We ran r²SCAN on CdMgO<sub>2</sub> (space group R3m) and found that its density is 4.997 g/cm³, its mean distance to the nearest neighbour is 2.022 Å, its lattice constant a is 3.373 Å, its lattice constant c is 17.07 Å and its shortest distance from Cd to another atom is 2.175 Å.